Computed values

Task: estimate the DD-PBE0 on HSE06 geometries result for the germanium–oxygen complex (Ge_Si–O_C) in 4H-silicon carbide (4H polytype, charge +1, spin 1/2, on the hexagonal site of C and the quasi-cubic site of Si, about Cs symmetry, nucleus: Si with 4 C at 1.86 to 1.89 Å, 2.96 Å from the atom with the most spin).
Answer: site spin magnetisation (Voronoi-cell integration) 0.025 electrons

Task: estimate the binary-encounter-Bethe (BEB) theory on G0W0 levels//ωB97X-D3(BJ) result for gaseous RuHF (name: fluorohydridoruthenium) (remark: not checked against measurements; a ground state's spin is unsure).
Answer: total EI cross section (70 eV) 7.14 Å², total EI cross section (100 eV) 7.19 Å², total EI cross section (200 eV) 6.10 Å², total EI cross section (500 eV) 3.81 Å² and total EI cross section (1000 eV) 2.37 Å²

Q: What does LAK with a full core hole on r2SCAN geometries give for an O atom (neighbours Zn at 1.99 Å (which has 4 O), Zn at 2.08 Å (4 O), In at 2.10 Å (5 O), In at 2.19 Å (6 O)) in amorphous InGaZnO4 of low density (5.24 g/cm³) (defect-free, quenched sample 6, 1 eV broadening, energy scale calibrated to ZnO's measured peak) (remark: not checked against measurements; a learned potential made the glass)?
A: The cross section at the 1st of 2 maxima in the O K-edge NEXAFS spectrum is 1.15 Mb and the cross section at the 2nd of 2 maxima in the O K-edge NEXAFS is 0.67 Mb.

Q: What does HISS give for near-interfacial V_O in an amorphous ZrO2/Al2O3 bilayer, both layers amorphous (0.9 Å into the amorphous Al2O3 from interface 1, total charge +2, reaction: H in the O vacancy + H on a nearby anion → the vacancy + H2) (remark: one path at one site in one model; an end point may not be fully relaxed; may include a change elsewhere in the stack; the products have a lower arrangement; not checked against measurements)?
A: The energy of the transition state relative to the final state is 0.93 eV and the energy change of the reaction (products minus reactants) is -0.01 eV.

Q: What does r2SCAN meta-GGA give for the vacancy–vacancy complex (v_O–v_O) in hexagonal germanium oxide (q = +2) (remark: the vacancy's electrons may be shared out unevenly)?
A: The mean Bader charge on 2 O atoms at 4.3 Å from the defect centre is -1.25 e, the mean Bader charge on 2 O atoms at 4.4 Å from the defect centre is -1.26 e, the QTAIM charge of a single Ge atom 4.4 Å away from the defect centre is 2.48 e, the mean Bader charge on 2 O atoms at 6.2 Å from the defect centre is -1.28 e, the QTAIM charge of a single Ge atom 7.2 Å away from the defect centre is 2.49 e and the QTAIM charge of a single Ge atom 7.3 Å away from the defect centre is 2.49 e.

Task: estimate the B3LYP-D4/C-PCM result for the wet-etch step in which aqueous OH⁻ breaks the Sc-N bond of the ScN cluster model Sc(OH)F(H2O)-NHSc(OH)2(H2O) (3 more waters included explicitly, 1 mol dm⁻³ etchant, proceeds by hydrolysis) (remark: this method missed its lab check; the metal has fewer neighbors than in many solids, so may react far more easily than its film; the metal may hold too few waters; ωB97M-V's barriers on metals are below measured ones; forms with a further bridge, which can be much lower, were left out).
Answer: Gibbs energy change at 25 °C on going from the structure at the foot of the ωB97M-V barrier to the one at its top 52.2 kJ/mol

Q: What does r2SCAN+rVV10 give for a shorted capacitor of polar (Pca21) HfO2 (001) between Ti-ended TiN(111) electrodes (8 cation planes thick, rock-salt TiN strained to fit the film, abrupt single-domain model, polarization counted from cubic fluorite, with 1/2 O added for each outermost cation at its top interface, polarized toward the top interface, planes counted from the interface that the polarization points away from) (remark: not checked against measurements)?
A: The polar cation–anion off-centring along the film normal in cation layer 2 is 0.26 Å, the polar cation–anion off-centring along the film normal in cation layer 3 is 0.27 Å, the polar cation–anion off-centring along the film normal in cation layer 4 is 0.28 Å, the polar cation–anion off-centring along the film normal in cation layer 5 is 0.28 Å, the polar cation–anion off-centring along the film normal in cation layer 6 is 0.28 Å and the polar cation–anion off-centring along the film normal in cation layer 7 is 0.27 Å.

Q: What does r2SCAN+rVV10 give for SiMe4 adsorbed on bare Al(111) (molecularly adsorbed at 0.91 per nm²)?
A: The deformation energy of the surface is 0.00 eV, the adsorbate strain energy (distortion/interaction analysis) is 0.00 eV, the interaction energy of the deformed adsorbate and surface is -0.32 eV and the dispersion component of the adsorption energy from the nonlocal correlation functional is -0.23 eV.

Q: What does RPBE on r2SCAN geometries give for one impact of a neutral 50 eV Ar atom on clean Mo(110) (0 K slab, normal-incidence trajectory whose line lies 0.87 Å from one Mo at the top and 0.84 Å from another Mo 2.1 Å under the top) (remark: not checked against measurements; one trajectory, not a mean)?
A: The total-energy difference, final state (relaxed slab, departed species at rest) minus initial state (undisturbed slab, free projectile) is 2.79 eV.

Task: estimate the r2SCAN meta-GGA result for a regular O atom near the interface of SiO2 on Si0.75Ge0.25(001) strained to Si (0.5 Å into the amorphous SiO2 from interface 1, total charge +1, reaction: H in a bond of the channel → H on the interface's O) (remark: one path at one site in one model; not checked against measurements).
Answer: energy of the transition state relative to the final state 1.25 eV

Q: What does LAK on r2SCAN geometries give for an In atom (bonded to 6 O; 3.70 Å from the defect) at an O vacancy with one H 4.4 Å away (charge +1; as H on metal; the missing O was bonded to 1 In and 2 Ga; the metals nearest to the vacant site are Ga at 2.1 Å, Ga at 2.5 Å, In at 2.7 Å, In at 3.1 Å and Ga at 3.2 Å) in amorphous In-Ga-O with In:Ga = 2:1 (remark: such values missed their lab check, which had only other elements; a learned potential made the glass)?
A: The nuclear quadrupole interaction constant C_Q(¹¹⁵In) is -124 MHz.

Q: What does HSE06 hybrid DFT give for an oxygen self-interstitial in orthorhombic HfO2 (hafnium dioxide) (Pca21, no. 29) (net magnetization 0 μB (q = +2), 1 μB (q = +1), metastable geometry for q = +1) (remark: a lower electronic state was found; one charge is never the lowest (negative U); such energies were too low in their lab check)?
A: The Eem for electron capture at q = +2 (vertical, if radiative) is 0.57 eV and the vertical photoionisation energy for hole release from charge state +2 is 5.52 eV.

Q: What does r2SCAN meta-GGA give for the germanium–germanium complex (Ge_Zr–Ge_Zr) in baddeleyite (zirconium oxide) (q = 0) (remark: such values missed their lab check, which had only other elements)?
A: The initial-state ΔBE(Zr 3d) vs. defect-free crystal (single atom at r = 2.8 Å from defect center) is 0.03 eV and the initial-state ΔBE(Zr 3d) vs. defect-free crystal (single atom at r = 5.4 Å from defect center) is 0.25 eV.

Task: estimate the r2SCAN meta-GGA result for H-doped MgZnO2 (Pmc2₁), 3.12% H_O, 1.3×10²¹ cm⁻³ (ordered alloy, periodic array of neutral dopants, site beside 2 Mg and 2 Zn, at the undoped r2SCAN lattice, site symmetry m) (remark: not checked against measurements; another form is close in energy, and other methods may prefer it).
Answer: shift of the Fermi level relative to the conduction band edge due to spin-orbit coupling (rigid-band undoped host, same electron count) 0.000 eV

Task: estimate the RPBE on rescaled r2SCAN geometries result for a suspended (0001)-oriented film, 1.25 nm in thickness, of hexagonal Pd2Si (palladium silicide) (P-62m, no. 189) (7 atomic planes, top and bottom Pd/Si-terminated and truncated 1.75 Å above the next Pd/Si plane).
Answer: electronic density of states at the Fermi energy, N(EF) 0.119 states/(eV atom)

Q: What does LAK with a full core hole on r2SCAN geometries give for an O atom (neighbours In at 2.12 Å (which has 4 O), In at 2.13 Å (4 O), In at 2.28 Å (6 O), In at 2.40 Å (6 O); 2.31 Å from the defect) at an O vacancy (charge +2; the missing O was bonded to 2 In and 2 Zn; nearest metals Zn at 2.1 Å, In at 2.2 Å, In at 2.4 Å, Zn at 3.1 Å and In at 3.8 Å) in amorphous oxide with a metal composition of In:Ga:Zn = 3:1:1 (broadening = 1 eV, energy calibrated to expt. ZnO peak) (remark: such values missed their lab check; a learned potential made the glass)?
A: The oxygen K-edge photoabsorption onset (defined by σ reaching 0.25 Mb) is 530.95 eV, the intensity-weighted mean energy of the O K-edge absorption (528–548 eV) is 537.79 eV, the energy position of peak 1 of 2 in the O K-edge X-ray absorption near-edge structure is 533.1 eV and the absorption peak position E_peak at the O K edge (peak 2 of 2) is 536.8 eV.

Q: What does r2SCAN+rVV10 give for the band of the bend of OH bonded to Hf and Si (one mode per cell) at the reacting site after the step O-SiMe3* + HfCl4 → O-HfCl3* + SiMe3Cl (earlier: SiMe3(NMe2) binds at O-H and loses NMe2 as HNMe2) on SiO2(101) (α-cristobalite, 4.9 single silanols/nm²) (simulation cell of 1.6 nm²) (remark: not checked against measurements; the product may have lower forms)?
A: The per-cell infrared absorption intensity for light polarized normal to the surface is 140 km/mol.

Task: estimate the HSE06 on r2SCAN geometries result for an O atom (bonded to 3 In and 1 Zn; 3.14 Å from the defect) at an O vacancy (charge 0; the missing O was bonded to 3 In; nearest metals In at 1.9 Å, In at 2.0 Å, In at 2.6 Å, Ga at 2.7 Å and Ga at 3.2 Å) in amorphous oxide with a metal composition of In:Ga:Zn = 2:1:3 (remark: such values missed their lab check; a learned potential made the glass).
Answer: ¹⁷O quadrupole coupling C_Q (eQV_zz/h) 2.31 MHz

Task: estimate the PBEsol on r2SCAN geometries result for an osmium atom occupying a silicon lattice site in hexagonal Ti3SiC2 (titanium silicocarbide) (P63/mmc, no. 194) (remark: not checked against measurements).
Answer: solution energy of Os relative to bulk Os and bulk Si 1.77 eV

Task: estimate the r2SCAN+rVV10 result for the etch step O3(g) → O (on 1 S) + O2 (near the surface, with no covalent bond to it) (O3 breaking its O-O bond) on monolayer WS2 (1.39 nm² cell) (remark: not checked against measurements; a spin crossing wasn't calculated).
Answer: activation energy from the adsorbed state 0.68 eV, energy of the TS referenced to the separated reactants 0.41 eV and maximum energy climb along the reaction path, from any state to a later one 0.68 eV

Q: What does r2SCAN on HSE06 geometries give for Ti on Hf's site next to a vacancy of Si in HfSiO4 (I41/amd) (charge -1, spin 1/2, about C2v symmetry, nucleus: Hf with 8 O at 2.10 to 2.26 Å, 4.78 Å from the atom with the most spin, mean of 2 alike) (remark: the isotropic part lacks core polarization)?
A: The isotropic hyperfine coupling constant of ¹⁷⁷Hf is -0.72 MHz and the dipolar ¹⁷⁷Hf hyperfine coupling constant T (A∥ = a_iso + 2T) is -0.03 MHz.

Q: What does r2SCAN on r2SCAN+rVV10 geometries give for a free-standing (0001) film of 7 cation layers cut from wurtzite (P63mc) ZnO (2×2 cell, with 2 × (OH⁻ added on the positive face and H⁺ added on the negative face), doped with 1 In for Zn and 1 N for O per 36 Å² cell, dopants in the outermost cation layer at the polarization's negative face) (remark: the same calculation in r2SCAN+rVV10 missed its lab check)?
A: The In segregation energy relative to the film centre, negative when favourable is -1.156 eV per In.

Task: estimate the HSE06 on r2SCAN geometries result for an In atom (bonded to 5 O; 3.73 Å from the defect) at an O vacancy (charge +2; the missing O was bonded to 2 In and 2 Zn; nearest metals Zn at 2.1 Å, Zn at 2.3 Å, In at 2.4 Å, In at 2.4 Å and Zn at 2.8 Å) in amorphous In-Zn-O with In:Zn = 1:2 (remark: such values missed their lab check, which had only other elements; a learned potential made the glass; includes a lasting rearrangement of the glass).
Answer: nuclear quadrupole interaction constant C_Q(¹¹⁵In) -157 MHz

Q: What does r2SCAN meta-GGA give for the beryllium–hydrogen complex (Be_Al–H_i) in wurtzite aluminum nitride (P63mc, no. 186) (net magnetization 1 μB (q = -1), 0 μB (q = -2)) (remark: one charge is never the lowest (negative U); the pair isn't bound at some charges)?
A: The mass-weighted atomic displacement between the relaxed -1 and -2 charge states is 1.44 amu^½ Å and the largest single-atom relaxation between charge states -1 and -2 is 0.29 Å.